Calculated properties

amorphous form of InGaZnO4, H atom (of a hydroxyl; nearest O at 0.973 and 2.30 Å; its O has Ga at 1.88 Å (which has 4 O), Zn at 2.10 Å (5 O), Zn at 2.23 Å (5 O)) at interstitial H (charge +1; as a hydroxyl; nearest metals Ga at 2.4 Å, Zn at 2.5 Å, Zn at 2.7 Å, Zn at 2.8 Å and Ga at 2.9 Å)
functional: LAK on r²SCAN geometries
remark: such values missed their lab check, which had only other elements; a learned potential made the glass; includes a lasting rearrangement of the glass
NQCC C_Q for ²H: 0.274 MHz
electric-field-gradient (EFG) asymmetry η: 0.05